DFT results

CoAl₂ (Fm3̄m); LDA; elastic constant C44: 51.30 GPa; Poisson's ratio (Hill average): 0.316; longitudinal speed of sound in a polycrystal: 6.880 km/s; transverse speed of sound in a polycrystal: 3.570 km/s; elastic Debye temperature: 489.9 K
zirconium chloride (ZrCl₄) (I4̄2m), at 8 GPa; rVV10 (remark: without LO-TO splitting); highest zone-center phonon: 429 cm-1
YBiO₂I₂ (P4mm), +3% biaxial strain in the (001) plane; HSE06+D3(BJ); lowest optical phonon at the zone centre (negative if imaginary): 36.98 cm⁻¹
Cd₃Sn (Pm3̄m); HISS; lowest optical phonon at the zone centre (negative if imaginary): 45.81 cm⁻¹
Ni3In2Ge (P6/mmm), on the lattice of Ni3In2Sn; r2SCAN+rVV10; magnetic moment: 0.11 μB/atom
LiThNSe (R3̄m), +4.5% shear strain between [11-20] and [1-100]; PBE0-1/3; lowest optical phonon at the zone centre (negative if imaginary): 85.03 cm⁻¹
aluminium monoxycarbide (Al₂CO) (I4̄2d); PBEsol on HSE06 bands with spin–orbit coupling; electron mobility at 300 K (mean over directions): 377.2 cm²/(V s); electron mobility at 300 K (in the basal plane): 386.6 cm²/(V s); electron mobility at 300 K (along c): 358.3 cm²/(V s); hole mobility at 300 K (mean over directions): 25.57 cm²/(V s); hole mobility at 300 K (in the basal plane): 21.81 cm²/(V s); hole mobility at 300 K (along c): 33.09 cm²/(V s)
CdTe₅ (P2/m); AM05; volume: 30.5 Å³/atom
Ta (Im-3m), +4.5% shear strain between [110] and [001]; r2SCAN; electron-phonon coupling constant λ: 1.113; electrons' mean free path at 300 K: 3.125 nm [expt.: unstrained Ta (Im-3m): electron–phonon coupling constant = 0.69 (empirical, from tunnelling, Tc and specific heat)]
Ba₄SiGeO₈ (Pmn2₁), at 8 GPa; r2SCAN; volume: 15.1 Å³/atom
SrGdO₄ (Cm), on the lattice of SrLaO4; PBEsol; spin polarisation near the Fermi level: 99.76 %; largest spin moment on one atom: 6.788 μB
AISe (AgInSe₂) (P3m1); LDA; density of states within about 0.2 eV of the Fermi level: 0.202 states/eV per atom
Pd₂PtSn₄ (C2/m); r2SCAN+SOC (remark: doubtful: it includes the strain energy of another functional's geometry); formation energy: -0.46 eV/atom
cadmium monoxide (CdO) (P6₃/m); r2SCAN; density: 5.423 g/cm³; mean distance to the nearest neighbour: 2.124 Å; lattice constant a: 8.585 Å; lattice constant c: 3.697 Å; mean distance from the Cd site to its 4 nearest neighbours: 2.200 Å [expt.: CdO (rock salt, Fm-3m): density = 8.2386 g/cm³ (300 K, X-ray density)]
Ca2Ti2SnSiO10 (C2); MACE-MPA-0 (machine-learned potential) (remark: doubtful: the cell and its end members may not have kept one structure); energy of mixing from CaTiSiO5 and CaTiSnO5 in the C2/c structure: 10.00 meV/atom
SrSbS2Cl (C2/m); r2SCAN (remark: without LO-TO splitting); highest zone-center phonon: 331 cm-1
Rb₄OSe (P4/mmm); HSE06; calculated band gap: 2.13 eV
Zr₄V₃CrGe₄ (C2/m); PBEsol (remark: doubtful: the cell and its end members may not have kept one structure); energy of mixing from ZrVGe and ZrCrGe in the I4/mmm structure: -13.05 meV/atom
Nb₂Ag (I4/mcm); PBEsol; volume: 17.8 Å³/atom
Au₃SF₂ (Immm), +0.8% uniaxial strain along [100]; rVV10; volume: 17.7 Å³/atom
MgHgSnPbP4 (I-4); HISS+SOC; volume: 25.2 Å³/atom
Y3RhZn2 (P4/mmm); r2SCAN; resistivity times mean free path, ρλ (along c): 20.36 10⁻¹⁶ Ω m²
CaNiGeSi2 (I4mm); HISS (remark: without LO-TO splitting); highest zone-center phonon: 347 cm-1
LaSeO3F (P-1); PBEsol; volume: 19.1 Å³/atom